Computed values

Q: What does r2SCAN+U give for FeTi(BO3)2 [P-3]?
A: The maximum magnetic moment on an individual atom is 3.55 μ_B, the Js is 0.00 T and the energy advantage of parallel spin alignment over the best alternative arrangement is -6 meV per magnetic atom.

Task: estimate the r2SCAN+rVV10 result for Ca2FeIrO6 double perovskite.
Answer: maximum magnetic moment on an individual atom 3.75 μ_B, Js 0.00 T and energy advantage of parallel spin alignment over the best alternative arrangement -5 meV per magnetic atom